Relaxed structures from a DFT study of these cases:
- an N dangling bond (backed by two Ga and one Al) with added F near the interface of Si3N4 on the polar faces of Al0.25Ga0.75N
- an N dangling bond (backed by two Ga and one Al) near the interface of Si3N4 on the polar faces of Al0.25Ga0.75N

They can include metastable forms and reference structures, such as a clean host or a free molecule. Learned potentials proposed many of the starting structures, and made any amorphous part.

A periodic cell (Al20Ga55H20N146Si50, charge -1), relaxed in r2SCAN:
291
Lattice="11.4786 0 0 -0.4415 11.4701 0 -0.3003 -0.2072 23.7841" pbc="T T T"
H 7.282 10.319 0.024
N 10.194 1.205 0.478
N 0.042 6.628 0.533
N 9.176 4.412 0.682
N 6.991 1.982 0.789
N 3.831 2.715 0.84
N 0.748 3.523 0.841
N 6.092 5.028 0.772
N 10.564 9.69 0.83
N 4.312 11.083 0.783
N 8.311 7.377 0.927
N 5.249 8.044 0.92
N 2.116 8.913 0.912
N 1.631 0.423 0.967
N 3.1 5.805 0.959
N 7.472 10.427 1.01
Ga 8.741 2.503 1.245
Ga 1.824 7.127 1.32
Ga 10.158 7.868 1.329
Al 9.257 10.967 1.318
Ga 6.529 0.274 1.422
Ga 3.358 0.883 1.44
Al 0.406 1.68 1.364
Ga 5.686 3.189 1.401
Ga 10.962 4.89 1.398
Ga 7.838 5.58 1.446
Al 0.887 10.155 1.397
Ga 2.578 4.106 1.46
Al 4.759 6.279 1.453
Ga 6.979 8.636 1.544
Ga 3.833 9.311 1.468
N 9.221 10.945 3.238
N 0.35 1.767 3.28
N 8.789 2.52 3.257
N 10.961 4.85 3.313
N 10.106 7.847 3.295
N 6.53 0.213 3.375
N 3.493 0.957 3.392
N 5.662 3.325 3.361
N 2.576 4.053 3.411
N 7.826 5.551 3.371
N 4.828 6.331 3.379
N 1.735 7.094 3.396
N 3.921 9.329 3.44
N 0.84 10.104 3.353
N 6.955 8.616 3.456
Ga 1.679 0.449 3.914
Ga 10.096 1.245 3.942
Ga 6.997 2.016 3.928
Ga 9.204 4.292 3.948
Al 3.037 5.833 3.917
Al 2.138 8.86 3.94
Ga 10.549 9.658 3.93
Ga 3.901 2.752 3.986
Ga 0.803 3.526 3.965
Al 6.087 5.061 3.973
Ga -0.022 6.615 3.987
Ga 8.339 7.349 3.972
Al 5.216 8.087 4.011
Ga 7.454 10.438 3.966
Ga 4.344 11.137 4.029
N 1.694 0.47 5.9
N 10.096 1.231 5.9
N 6.989 1.96 5.906
N 3.897 2.753 5.935
N 0.774 3.549 5.926
N 9.253 4.302 5.904
N 6.11 5.043 5.862
N 3.004 5.841 5.856
N -0.036 6.559 5.95
N 8.337 7.361 5.915
N 5.197 8.127 5.899
N 2.164 8.857 5.883
N 10.53 9.654 5.89
N 7.421 10.458 5.925
N 4.371 11.135 5.992
Al 6.546 0.215 6.529
Ga 8.761 2.502 6.511
Ga 5.67 3.261 6.531
Ga 2.571 4.055 6.519
Al 10.983 4.806 6.522
Ga 7.875 5.56 6.494
Ga 4.775 6.321 6.513
Al 1.723 7.102 6.471
Ga 10.114 7.875 6.529
Ga 6.977 8.645 6.5
Al 3.889 9.367 6.506
Ga 0.837 10.145 6.53
Ga 9.21 10.918 6.541
Ga 3.454 0.965 6.559
Ga 0.386 1.741 6.556
N 6.538 0.217 8.438
N 10.991 4.791 8.422
N 7.827 5.555 8.434
N 1.727 7.098 8.374
N 3.922 9.33 8.408
N 3.423 1.004 8.529
N 0.417 1.702 8.534
N 8.757 2.504 8.458
N 5.632 3.285 8.495
N 2.611 4.007 8.487
N 4.829 6.316 8.479
N 10.106 7.912 8.477
N 6.947 8.627 8.45
N 0.847 10.194 8.519
N 9.212 10.917 8.498
Ga 9.199 4.314 9.027
Al 6.107 5.034 9.048
Ga -0.036 6.605 9.02
Ga 8.316 7.361 9.012
Al 5.221 8.092 9.022
Ga 10.088 1.237 9.108
Ga 6.98 1.999 9.09
Al 3.898 2.758 9.101
Ga 0.842 3.518 9.13
Ga 3.02 5.818 9.083
Ga 2.154 8.859 9.101
Ga 7.428 10.409 9.081
Ga 4.308 11.134 9.057
Al 1.718 0.454 9.164
Ga 10.562 9.694 9.182
N 6.128 5.002 10.945
N -0.017 6.643 10.947
N 8.343 7.381 10.924
N 5.21 8.088 10.913
N 3.902 2.766 11.003
N 9.193 4.313 10.953
N 2.964 5.843 11.036
N 7.43 10.411 11.046
N 4.263 11.049 11.003
N 1.688 0.455 11.094
N 10.068 1.296 11.056
N 7.039 1.981 11.065
N 0.818 3.496 11.134
N 2.179 8.807 11.077
N 10.559 9.755 11.209
Ga 10.967 4.868 11.523
Ga 6.464 0.167 11.587
Al 8.785 2.579 11.578
Ga 5.67 3.231 11.629
Ga 7.86 5.621 11.581
Ga 4.782 6.274 11.552
Ga 10.098 7.902 11.598
Ga 6.982 8.596 11.56
Al 3.927 9.268 11.601
Ga 3.477 0.969 11.706
Al 0.352 1.707 11.652
Al 1.669 7.072 11.672
Ga 2.603 4.06 11.78
Ga 9.131 11.025 11.752
Ga 0.943 10.118 11.864
H 0.228 1.508 13.23
H 3.731 1.127 13.288
N 6.091 0.006 13.42
N 8.94 2.945 13.385
N 6.977 8.282 13.448
N 10.79 5.202 13.451
N 8.072 5.771 13.498
N 5.003 6.111 13.452
N 1.391 7.152 13.546
N 9.989 7.818 13.493
N 4.055 8.694 13.554
N 5.573 3.143 13.726
N 2.949 4.277 13.656
N 9.018 -0.004 13.803
N 1.572 9.832 13.815
H 6.545 3.393 13.943
H -0.018 4.536 13.869
Si 9.146 4.566 13.933
H 4.258 9.629 13.947
Si 8.393 7.416 14.006
Si 5.486 7.62 14.042
Si -0.217 6.842 14.115
Si 4.551 4.657 14.211
H 0.441 2.649 14.291
Si 2.38 8.344 14.315
Si 5.597 1.341 14.444
H 9.317 10.971 14.354
Si 6.953 11.183 14.484
Si 8.835 1.72 14.564
N 0.548 3.388 14.999
N 7.255 1.385 15.141
Si 2.169 3.898 15.118
Si 0.893 10.604 15.109
N 1.521 0.806 15.375
N 10.667 10.647 15.532
N 9.199 4.319 15.601
N 3.367 2.737 15.704
N 8.461 7.857 15.713
N 4.654 0.463 15.769
N 10.092 1.835 15.766
N 5.685 7.655 15.753
N 6.584 10.176 15.786
N 4.704 4.836 15.942
N -0.388 6.791 15.866
Si 10.613 3.456 16.025
N 2.803 8.045 16.004
Si -0.105 0.807 16.138
Si 3.019 1.177 16.143
H 9.042 5.112 16.209
N 1.945 5.252 16.244
Si 7.032 8.588 16.297
Si 4.366 7.927 16.748
N 1.282 10.022 16.749
Si 4.535 3.344 16.837
Si 9.803 7.583 16.752
Si 5.266 10.864 16.781
H 6.426 2.071 16.923
Si 0.494 5.75 17.005
Si 3.437 5.392 17.055
Si -0.369 10.199 17.154
N 4.24 9.574 17.383
N 11.07 4.206 17.465
Si 2.503 9.162 17.456
N 5.697 2.37 17.577
H 6.814 6.043 17.687
N 2.592 1.353 17.79
N 10.296 8.916 17.792
N -0.149 0.316 17.861
N 9.398 6.431 17.942
N 4.051 6.699 17.95
N 6.854 0.124 18.027
N 7.081 8.768 18.008
N 3.489 4 18.051
H 2.048 0.611 18.204
N 0.602 6.743 18.436
H 8.735 2.137 18.52
Si 7.926 5.99 18.649
Si 7.369 10.361 18.737
Si 2.67 2.73 18.8
Si 10.057 3.885 18.907
Si 5.914 1.282 19.009
N 9.641 2.204 18.977
N 8.35 4.426 19.195
Si 10.568 6.512 19.233
N 2.098 8.844 19.184
Si 10.36 0.684 19.283
N 8.975 10.672 19.359
Si 10.105 9.295 19.498
Si 6.497 8.124 19.576
Si 4.27 6.277 19.677
N 4.982 -0.051 19.799
N 1.292 3.026 19.822
Si 1.599 7.262 19.794
N 10.926 4.973 19.929
N 3.808 2.298 19.986
N 5.418 4.9 20.016
N 2.562 5.853 20.12
N 7.492 6.857 20.099
N 4.89 7.923 20.12
N 6.4 2.48 20.229
N 9.885 7.772 20.166
N 6.638 9.755 20.172
Si 7.106 4.05 20.299
N 2.133 0.319 20.358
N -0.032 9.886 20.448
Si 1.715 10.061 20.437
Si 1.12 4.651 20.473
Si 4.891 3.367 20.617
Si 3.77 0.728 20.658
Si 4.779 9.747 20.655
Si 1.123 1.595 20.913
N 10.983 0.935 21
H -0.391 10.694 20.972
Si 8.69 7.37 21.327
N 0.689 7.348 21.381
H 0.181 8.232 21.375
N 3.147 9.904 21.496
Si 7.251 10.092 21.779
N 8.364 0.281 22.017
N 7.345 4.324 22.036
N 0.771 4.827 22.183
N 9.545 6.028 22.21
N 8.194 8.742 22.173
N 4.064 0.936 22.334
N 4.508 3.643 22.272
N 5.523 10.151 22.258
H 7.561 0.823 22.361
Si 9.803 1.257 22.386
N 1.665 2.296 22.396
N 10.105 3.036 22.379
H 5.466 6.136 22.394
Si -0.157 6.248 22.508
Si 8.957 4.408 22.693
Si 5.761 4.75 22.806
Si 4.033 10.815 22.823
Si 3.421 2.407 22.907
Si 0.369 3.35 22.904
H 10.24 9.461 23.589
H 7.951 7.328 23.7
H 4.965 7.891 23.683

A periodic cell (Al20Ga55H20N146Si50, charge +2, net moment 1 μB), relaxed in r2SCAN:
291
Lattice="11.4786 0 0 -0.4415 11.4701 0 -0.3003 -0.2072 23.7841" pbc="T T T"
H 7.229 10.333 0.011
N 10.177 1.214 0.47
N 0.024 6.637 0.533
N 9.162 4.414 0.674
N 6.973 1.991 0.769
N 3.818 2.722 0.825
N 0.732 3.53 0.832
N 6.076 5.035 0.757
N 10.536 9.694 0.805
N 4.289 11.09 0.767
N 1.617 0.44 0.931
N 8.285 7.377 0.907
N 5.23 8.052 0.886
N 3.068 5.798 1.046
N 2.101 8.918 1.035
N 7.443 10.434 0.993
Ga 8.724 2.502 1.238
Ga 10.112 7.876 1.323
Al 9.222 10.98 1.3
Ga 6.52 0.292 1.421
Ga 3.345 0.888 1.431
Al 0.372 1.684 1.351
Ga 5.679 3.192 1.396
Ga 10.925 4.876 1.399
Ga 7.833 5.578 1.441
Ga 1.702 7.096 1.393
Al 0.792 10.227 1.408
Ga 2.53 4.005 1.479
Al 4.827 6.295 1.452
Ga 6.982 8.648 1.534
Ga 3.909 9.352 1.492
N 8.774 2.52 3.244
N 9.208 10.943 3.22
N 0.343 1.765 3.265
N 5.646 3.325 3.349
N 10.947 4.85 3.307
N 4.789 6.327 3.349
N 10.089 7.846 3.281
N 0.837 10.087 3.323
N 6.511 0.214 3.365
N 3.474 0.962 3.375
N 2.564 4.073 3.397
N 7.805 5.552 3.36
N 1.73 7.096 3.368
N 6.931 8.614 3.439
N 3.893 9.33 3.423
Ga 1.669 0.458 3.924
Ga 10.079 1.245 3.938
Ga 6.986 2.016 3.932
Ga 10.52 9.655 3.929
Ga 3.898 2.75 3.993
Ga 0.775 3.522 3.973
Ga 9.181 4.287 3.951
Al 6.075 5.052 3.972
Al 3.028 5.827 3.969
Ga -0.064 6.608 3.996
Ga 8.316 7.347 3.974
Al 5.204 8.089 4.014
Al 2.126 8.87 3.982
Ga 7.438 10.44 3.965
Ga 4.333 11.157 4.036
N 1.679 0.462 5.89
N 10.083 1.23 5.888
N 6.972 1.961 5.899
N 3.879 2.754 5.928
N 0.764 3.547 5.918
N 9.238 4.303 5.897
N 6.088 5.048 5.853
N 2.985 5.843 5.865
N -0.042 6.561 5.937
N 8.322 7.361 5.906
N 5.177 8.125 5.888
N 2.149 8.849 5.885
N 10.52 9.653 5.876
N 7.406 10.457 5.914
N 4.354 11.131 5.983
Al 6.534 0.214 6.531
Ga 8.748 2.5 6.512
Ga 5.656 3.261 6.536
Ga 2.554 4.047 6.537
Al 10.967 4.804 6.523
Ga 7.86 5.56 6.496
Ga 4.765 6.322 6.531
Al 1.705 7.1 6.501
Ga 10.097 7.877 6.531
Ga 6.965 8.645 6.503
Al 3.878 9.366 6.52
Ga 0.816 10.145 6.545
Ga 9.195 10.919 6.54
Ga 3.438 0.963 6.566
Ga 0.368 1.736 6.559
N 6.524 0.214 8.433
N 10.979 4.79 8.417
N 7.812 5.552 8.43
N 1.715 7.093 8.388
N 6.932 8.623 8.445
N 3.909 9.326 8.41
N 3.41 0.999 8.527
N 0.405 1.699 8.528
N 8.746 2.501 8.453
N 5.618 3.283 8.494
N 2.598 4.003 8.494
N 4.813 6.313 8.485
N 10.094 7.908 8.47
N 0.835 10.189 8.518
N 9.2 10.914 8.489
Ga 9.185 4.31 9.027
Ga -0.054 6.602 9.029
Ga 8.302 7.359 9.012
Al 5.21 8.091 9.03
Ga 10.075 1.234 9.109
Ga 6.971 1.994 9.087
Al 3.888 2.75 9.101
Ga 0.823 3.514 9.13
Al 6.097 5.031 9.052
Ga 3.007 5.812 9.094
Ga 2.141 8.858 9.112
Ga 7.417 10.406 9.079
Ga 4.298 11.131 9.062
Al 1.704 0.451 9.168
Ga 10.546 9.691 9.184
N 8.331 7.379 10.922
N 5.198 8.082 10.919
N 3.895 2.755 11.01
N 9.182 4.311 10.95
N 6.118 5 10.951
N -0.028 6.64 10.951
N 7.423 10.407 11.04
N 4.253 11.044 11.005
N 1.674 0.45 11.096
N 10.059 1.294 11.055
N 7.029 1.977 11.062
N 0.808 3.494 11.138
N 2.956 5.829 11.057
N 2.168 8.799 11.081
N 10.547 9.751 11.203
Ga 10.95 4.867 11.525
Ga 6.458 0.16 11.58
Al 8.777 2.577 11.578
Ga 5.668 3.225 11.615
Ga 7.855 5.621 11.58
Ga 4.779 6.273 11.552
Ga 10.085 7.9 11.598
Ga 6.974 8.596 11.558
Al 3.915 9.264 11.604
Ga 3.464 0.95 11.712
Al 0.339 1.703 11.657
Ga 2.598 4.037 11.74
Al 1.655 7.068 11.675
Ga 9.123 11.021 11.749
Ga 0.926 10.11 11.859
H 0.221 1.539 13.241
H 3.703 1.119 13.287
N 6.102 0.004 13.416
N 8.923 2.948 13.387
N 6.964 8.284 13.448
N 10.767 5.205 13.451
N 8.047 5.773 13.502
N 4.978 6.114 13.464
N 9.979 7.817 13.493
N 1.396 7.119 13.559
N 4.043 8.692 13.558
N 5.585 3.14 13.748
N 2.987 4.248 13.699
N 9.029 -0.007 13.798
N 1.549 9.81 13.813
H 6.57 3.376 13.928
H -0.047 4.536 13.866
Si 9.124 4.567 13.938
H 4.242 9.629 13.949
Si 8.382 7.419 14.008
Si 5.475 7.636 14.048
Si -0.233 6.839 14.118
Si 4.624 4.656 14.248
H 0.442 2.679 14.297
Si 2.372 8.337 14.322
H 9.331 10.969 14.347
Si 5.641 1.335 14.44
Si 6.968 11.17 14.477
Si 8.844 1.716 14.559
N 0.532 3.42 15.009
N 7.271 1.375 15.147
Si 0.884 10.603 15.103
Si 2.122 3.955 15.177
N 1.524 0.812 15.357
N 10.662 10.66 15.531
N 9.18 4.33 15.61
N 3.321 2.797 15.721
N 8.454 7.862 15.715
N 4.657 0.507 15.754
N 10.095 1.849 15.765
N 5.678 7.66 15.758
N 6.578 10.179 15.786
N -0.393 6.803 15.87
Si 10.592 3.474 16.039
N 4.734 4.849 15.966
N 2.799 8.05 16.013
Si -0.107 0.817 16.131
Si 3.021 1.185 16.109
H 9.017 5.129 16.209
N 1.949 5.296 16.265
Si 7.028 8.593 16.3
N 1.277 10.036 16.745
Si 9.795 7.597 16.753
Si 4.365 7.952 16.751
Si 5.269 10.883 16.774
H 6.436 2.081 16.927
Si 4.563 3.371 16.859
Si 0.479 5.778 17.018
Si 3.45 5.423 17.068
Si -0.373 10.21 17.152
N 4.232 9.603 17.373
N 11.07 4.227 17.474
Si 2.498 9.181 17.453
N 5.702 2.375 17.58
H 6.81 6.052 17.693
N 2.595 1.379 17.761
N 10.294 8.928 17.795
N -0.139 0.332 17.859
N 9.398 6.446 17.949
N 6.852 0.134 18.027
N 3.489 4.012 18.043
N 4.061 6.723 17.961
N 7.075 8.776 18.011
H 1.953 0.674 18.105
H 8.749 2.153 18.492
N 0.599 6.762 18.451
Si 7.926 6.003 18.652
Si 7.369 10.37 18.734
Si 2.664 2.74 18.794
Si 10.06 3.898 18.917
Si 5.92 1.282 19.017
N 9.642 2.218 18.975
N 8.356 4.44 19.203
Si 10.562 6.528 19.238
N 2.103 8.862 19.186
Si 10.357 0.696 19.273
N 8.975 10.685 19.356
Si 10.106 9.31 19.499
Si 6.499 8.138 19.577
Si 4.276 6.301 19.686
N 4.981 -0.048 19.806
N 1.293 3.042 19.818
Si 1.603 7.284 19.795
N 10.933 4.991 19.945
N 3.807 2.314 19.973
N 5.417 4.916 20.018
N 2.564 5.871 20.127
N 7.492 6.871 20.106
N 4.891 7.94 20.133
N 6.393 2.491 20.232
N 9.893 7.787 20.18
N 6.638 9.768 20.174
N 2.135 0.336 20.343
Si 7.107 4.056 20.292
Si 1.711 10.079 20.428
Si 1.132 4.669 20.469
N -0.031 9.899 20.454
Si 3.768 0.748 20.643
Si 4.887 3.382 20.609
Si 4.78 9.752 20.655
Si 1.119 1.605 20.901
N 10.98 0.949 20.994
H -0.393 10.708 20.976
Si 8.685 7.389 21.326
N 0.699 7.377 21.41
H 0.18 8.256 21.385
N 3.135 9.904 21.513
Si 7.255 10.107 21.774
N 8.358 0.297 22.009
N 7.341 4.332 22.033
N 0.791 4.848 22.198
N 9.542 6.039 22.216
N 8.197 8.757 22.185
H 7.553 0.842 22.343
N 4.064 0.953 22.324
N 4.489 3.667 22.268
N 5.523 10.158 22.263
Si 9.797 1.267 22.365
N 1.657 2.307 22.39
N 10.106 3.052 22.374
H 5.458 6.152 22.394
Si -0.172 6.258 22.487
Si 8.951 4.417 22.684
Si 5.764 4.758 22.784
Si 4.036 10.834 22.801
Si 3.41 2.417 22.884
Si 0.357 3.358 22.886
H 10.182 9.463 23.565
H 7.927 7.333 23.68
H 4.971 7.922 23.65

A periodic cell (Al20Ga55H20N146Si50, charge +3), relaxed in r2SCAN:
291
Lattice="11.4786 0 0 -0.4415 11.4701 0 -0.3003 -0.2072 23.7841" pbc="T T T"
H 7.249 10.317 0.017
N 10.183 1.208 0.468
N 0.024 6.635 0.533
N 9.161 4.413 0.678
N 6.975 1.988 0.803
N 3.819 2.72 0.834
N 0.731 3.53 0.838
N 6.072 5.034 0.762
N 10.548 9.696 0.82
N 4.29 11.087 0.776
N 8.29 7.378 0.917
N 5.228 8.049 0.906
N 1.624 0.438 1
N 3.072 5.801 1.006
N 2.097 8.916 0.975
N 7.45 10.428 1
Ga 8.734 2.509 1.251
Ga 1.768 7.11 1.341
Ga 10.123 7.877 1.333
Al 9.231 10.97 1.316
Ga 6.521 0.27 1.432
Al 0.363 1.706 1.367
Ga 5.671 3.205 1.409
Ga 10.935 4.888 1.405
Ga 7.825 5.583 1.449
Al 0.83 10.164 1.43
Ga 3.377 0.897 1.456
Ga 2.549 4.069 1.474
Al 4.773 6.288 1.46
Ga 6.968 8.639 1.546
Ga 3.856 9.326 1.486
N 8.78 2.522 3.247
N 9.209 10.947 3.229
N 0.346 1.765 3.272
N 10.953 4.852 3.31
N 10.094 7.853 3.288
N 0.829 10.109 3.345
N 6.518 0.22 3.372
N 3.476 0.962 3.39
N 5.652 3.326 3.358
N 2.567 4.062 3.408
N 7.814 5.553 3.365
N 4.811 6.333 3.369
N 1.735 7.107 3.378
N 3.904 9.337 3.433
N 6.94 8.619 3.45
Ga 1.669 0.46 3.944
Ga 10.082 1.243 3.946
Ga 6.99 2.019 3.941
Al 3.038 5.831 3.938
Ga 10.525 9.661 3.939
Ga 3.897 2.758 3.997
Ga 0.788 3.529 3.975
Ga 9.189 4.295 3.954
Al 6.081 5.064 3.978
Ga -0.051 6.616 3.988
Ga 8.323 7.351 3.976
Al 5.209 8.091 4.017
Al 2.132 8.881 3.966
Ga 7.443 10.44 3.971
Ga 4.34 11.149 4.041
N 1.686 0.472 5.906
N 10.09 1.236 5.894
N 6.981 1.966 5.906
N 3.886 2.759 5.935
N 0.768 3.55 5.923
N 9.245 4.306 5.9
N 6.097 5.049 5.861
N 2.99 5.848 5.855
N -0.036 6.567 5.937
N 8.329 7.365 5.911
N 5.184 8.132 5.896
N 2.155 8.859 5.885
N 10.524 9.659 5.888
N 7.413 10.463 5.921
N 4.361 11.141 5.99
Al 6.541 0.22 6.533
Ga 8.755 2.507 6.514
Ga 5.663 3.267 6.536
Ga 2.56 4.058 6.529
Al 10.974 4.81 6.52
Ga 7.867 5.565 6.495
Ga 4.768 6.327 6.52
Al 1.714 7.107 6.488
Ga 10.104 7.881 6.529
Ga 6.971 8.649 6.501
Al 3.883 9.371 6.516
Ga 0.824 10.149 6.545
Ga 9.201 10.924 6.542
Ga 3.447 0.97 6.569
Ga 0.375 1.745 6.566
N 6.531 0.22 8.439
N 10.987 4.797 8.419
N 7.821 5.559 8.433
N 1.72 7.101 8.382
N 6.94 8.63 8.446
N 3.915 9.335 8.413
N 3.418 1.009 8.537
N 0.413 1.707 8.539
N 8.754 2.508 8.458
N 5.624 3.289 8.497
N 2.605 4.012 8.493
N 4.819 6.32 8.482
N 10.101 7.915 8.473
N 0.843 10.2 8.527
N 9.208 10.923 8.494
Ga 9.193 4.317 9.022
Al 6.102 5.039 9.042
Ga -0.045 6.609 9.021
Ga 8.309 7.366 9.006
Al 5.217 8.097 9.021
Ga 10.083 1.242 9.109
Ga 6.977 2.002 9.084
Al 3.894 2.764 9.1
Ga 0.833 3.523 9.129
Ga 3.014 5.822 9.084
Ga 2.147 8.863 9.104
Ga 7.426 10.41 9.07
Ga 4.305 11.138 9.054
Al 1.714 0.461 9.171
Ga 10.554 9.698 9.176
N 6.126 5.009 10.944
N 8.338 7.388 10.922
N 5.206 8.091 10.917
N 3.9 2.772 11.017
N 9.188 4.318 10.951
N 2.964 5.844 11.049
N -0.023 6.647 10.95
N 7.433 10.41 11.036
N 4.259 11.052 11.008
N 1.696 0.467 11.119
N 10.069 1.302 11.06
N 7.035 1.982 11.064
N 0.815 3.504 11.142
N 2.173 8.808 11.081
N 10.556 9.759 11.207
Ga 10.957 4.874 11.515
Ga 4.785 6.279 11.539
Ga 6.473 0.164 11.558
Al 8.782 2.583 11.572
Ga 5.678 3.239 11.614
Ga 7.86 5.627 11.561
Ga 10.092 7.907 11.585
Ga 6.979 8.604 11.551
Al 3.921 9.268 11.593
Ga 3.492 0.972 11.691
Al 0.347 1.718 11.661
Al 1.661 7.075 11.663
Ga 9.13 11.029 11.737
Ga 2.598 4.061 11.756
Ga 0.934 10.12 11.847
H 0.223 1.538 13.247
H 3.884 1.176 13.312
N 6.101 -0.019 13.395
N 8.918 2.953 13.384
N 10.771 5.207 13.45
N 8.057 5.787 13.493
N 5.005 6.109 13.456
N 9.977 7.81 13.489
N 6.964 8.297 13.451
N 1.391 7.135 13.554
N 4.044 8.689 13.558
N 5.574 3.15 13.734
N 2.967 4.282 13.685
N 9.013 -0.003 13.799
N 1.552 9.816 13.816
H 6.553 3.373 13.948
H -0.044 4.533 13.859
Si 9.128 4.569 13.931
H 4.245 9.625 13.949
Si 8.377 7.432 14.007
Si 5.478 7.636 14.043
Si -0.23 6.834 14.116
Si 4.595 4.65 14.226
H 0.428 2.67 14.292
Si 2.374 8.342 14.31
H 9.316 10.973 14.342
Si 5.545 1.319 14.374
Si 8.818 1.717 14.548
Si 6.952 11.17 14.472
N 0.526 3.405 15.011
N 7.221 1.372 15.104
Si 2.129 3.94 15.148
Si 0.87 10.596 15.104
N 1.507 0.804 15.366
N 10.648 10.651 15.531
N 9.174 4.336 15.604
N 4.632 0.478 15.748
N 3.316 2.776 15.726
N 8.454 7.866 15.715
N 10.065 1.845 15.766
N 5.677 7.654 15.758
N 6.564 10.176 15.781
N -0.396 6.799 15.87
Si 10.581 3.466 16.031
N 4.716 4.84 15.955
N 2.799 8.047 16.009
Si -0.132 0.814 16.125
Si 3.006 1.175 16.116
H 9.012 5.135 16.202
N 1.941 5.28 16.263
Si 7.023 8.592 16.296
N 1.265 10.025 16.744
Si 4.543 3.357 16.844
Si 9.794 7.593 16.751
Si 4.364 7.933 16.753
Si 5.257 10.882 16.764
H 6.409 2.058 16.912
Si 0.473 5.76 17.009
Si 3.442 5.409 17.064
Si -0.384 10.209 17.151
N 4.219 9.592 17.364
N 11.057 4.217 17.472
Si 2.486 9.173 17.454
N 5.675 2.347 17.567
H 6.804 6.052 17.696
N 2.571 1.36 17.77
N 10.287 8.923 17.798
N -0.151 0.329 17.859
N 6.837 0.128 18.021
N 3.486 4.005 18.049
N 9.396 6.45 17.958
N 4.05 6.712 17.959
N 7.069 8.776 18.008
H 1.89 0.683 18.097
N 0.595 6.749 18.445
H 8.733 2.144 18.506
Si 7.923 5.994 18.649
Si 7.359 10.37 18.733
Si 2.664 2.729 18.798
Si 10.049 3.887 18.913
Si 5.898 1.277 19.012
N 9.631 2.212 18.98
N 8.352 4.437 19.204
Si 10.567 6.516 19.239
N 2.095 8.851 19.183
Si 10.35 0.695 19.28
N 8.966 10.683 19.353
Si 10.094 9.317 19.49
Si 6.497 8.143 19.572
Si 4.275 6.288 19.684
N 4.976 -0.065 19.801
N 1.305 3.032 19.836
Si 1.601 7.271 19.783
N 10.937 4.98 19.935
N 3.828 2.288 19.951
N 5.421 4.908 20.008
N 2.561 5.866 20.129
N 7.508 6.884 20.102
N 4.893 7.928 20.126
N 6.396 2.483 20.219
N 9.881 7.783 20.181
N 6.635 9.766 20.175
N 2.127 0.326 20.343
Si 7.109 4.046 20.299
Si 1.709 10.069 20.431
Si 1.135 4.657 20.482
N -0.042 9.887 20.452
Si 3.764 0.728 20.647
Si 4.886 3.373 20.608
Si 4.776 9.746 20.66
Si 1.111 1.591 20.912
N 10.974 0.935 20.997
H -0.408 10.688 20.988
N 0.648 7.354 21.37
Si 8.68 7.379 21.354
H 0.175 8.258 21.389
N 3.132 9.901 21.503
Si 7.245 10.109 21.78
N 8.35 0.297 22.006
N 7.332 4.327 22.033
N 0.773 4.832 22.191
N 9.536 6.027 22.209
N 8.193 8.759 22.182
H 7.541 0.847 22.319
N 4.057 0.943 22.324
N 4.487 3.651 22.259
N 5.515 10.155 22.259
Si 9.789 1.262 22.38
N 1.647 2.282 22.406
N 10.096 3.043 22.37
H 5.447 6.143 22.382
Si -0.179 6.241 22.515
Si 8.941 4.405 22.695
Si 5.748 4.758 22.798
Si 4.029 10.823 22.816
Si 3.413 2.41 22.901
Si 0.35 3.351 22.901
H 10.216 9.466 23.58
H 7.923 7.33 23.693
H 4.953 7.904 23.669
